First-principles data

compound, symmetry, theory, lowest optical-branch frequency at the BZ center (negative for an imaginary mode) [1/cm]
Pb2Bi2STe4, "R3m, No. 160", rVV10, 17.80